* SnAl4SiO10 [Amm2]: MACE-MPA-0 (machine-learned potential) volume per atom 10.4 Å³/atom
* rutile VO2 [P4_2/mnm], (100) facet, d_slab = 9.1 Å: PET-OMat-S (machine-learned potential) surface energy γ 1.03 J/m2
* CdZnO2 [Pmn21]: PBEsol (remark: doubtful: the gap is so narrow that the bands may be crossed or inverted) calculated lowest direct band-gap energy E_dir 0.063 eV
* SnSSe [Cm], sheet, 2 layers: HSE06 (remark: doubtful) valence band maximum below the vacuum level 6.53 eV